According to r2SCAN, HfWNbC3 (space group P3m1) has an energy of formation of -0.59 eV per atom. At the HSE06 level, Ba3SnS4 (space group P4/mmm) shows a computed band gap of 1.52 eV. According to PET-MAD-S 1.6 (machine-learned potential), In3GaNSb3 (space group Pm) has a volume of 27.5 Å³ per atom. According to TM, Nb2Ta6Sc (space group P-3m1) has a density of states within about 0.2 eV of the Fermi level of 1.201 states/eV per atom. According to HISS, CoZn3 (space group I4/mmm) (on the lattice of CoNi3) has a net moment of 0.27 μB per atom. According to PET-OMat-S (machine-learned potential), Sn2Co3Cr2 (space group R3m) has an energy of formation of 0.12 eV per atom. According to HSE12s, Ir3Ru3V2 (space group R-3m) (+3.6% shear strain between [0001] and [11-20]) has a computed band gap of 0.00 eV. According to PBEsol, niobium dioxide (space group Fm-3m) has a bulk modulus of 286 GPa. In the lab, NbO2 (tetragonal, I41/a) shows a bulk modulus of 235.8 GPa (298 K, adiabatic, Hill average from single-crystal constants, ultrasonic pulse). At the HSE06 level, PbHgSTe (space group I-4m2) shows an energy of formation of -0.19 eV per atom. At the HSE06 level, GeC2N4 (space group Pn-3m) shows a computed smallest direct gap of 5.688 eV. According to PBEsol, ZnBeTe2 (space group P-4m2) (+1.5% biaxial strain in the (001) plane) has an energy relative to the unstrained cell of 2.772 meV/atom and a mean in-plane stress, positive in tension of 1.179 GPa. According to PBEsol, Na2VS2F (space group C2/m) has a density of states within about 0.4 eV of the Fermi level of 0.436 states/eV per atom and a largest spin moment on one atom of 1.417 μB.